First-principles data

| Formula | Space group | Case | Method | Remark | Result | lab value |
|---|---|---|---|---|---|---|
| Ag1 Au1 In1 Pt1 | P42/mmc | - | r2SCAN | - | formation energy -0.24 eV/atom | - |
| Ag1 Ni1 Zn2 | P4/mmm | - | r2SCAN | - | density of states within about 0.2 eV of the Fermi level 0.424 states/eV per atom; mean Fermi velocity 6.784 10⁵ m/s; Drude plasma energy (mean over directions) 7.252 eV; Drude plasma energy (in the basal plane) 6.772 eV; Drude plasma energy (along c) 8.128 eV; resistivity times mean free path, ρλ (mean over directions) 7.796 10⁻¹⁶ Ω m² | - |
| tin(IV) oxide | Ibam | - | r²SCAN+D3(BJ) | without LO-TO splitting | highest zone-center phonon frequency 891 cm-1 | SnO2 (rutile, P42/mnm): highest zone-centre phonon 776 cm⁻¹ (B2g Raman) |
| As1 Cl4 F1 Fr2 O1 | I4mm | -2.4% axial strain along [001] at fixed cross-section | PBEsol | - | energy relative to the unstrained cell 1.409 meV/atom; uniaxial stress, positive in tension -0.679 GPa | - |
| ordered GaP0.5Sb0.5 | P3m1 | - | mBEEF | - | density of states within about 0.2 eV of the Fermi level 0.025 states/eV per atom | - |
| Ca4Pt2FeNiN2 | I4/mmm | - | LDA | - | net magnetic moment 0.15 μB/atom | - |
| Nb1 Ru2 | I4/mmm | at the lattice parameters of MoRu2 | PBEsol | - | density of states within about 0.2 eV of the Fermi level 0.906 states/eV per atom; mean Fermi velocity 4.101 10⁵ m/s; Drude plasma energy (mean over directions) 6.162 eV; Drude plasma energy (in the basal plane) 6.948 eV; Drude plasma energy (along c) 4.168 eV; resistivity times mean free path, ρλ (mean over directions) 7.029 10⁻¹⁶ Ω m² | - |
| C1 N3 Nb4 | Pm | - | r²SCAN+SOC | - | formation energy -0.89 eV/atom | - |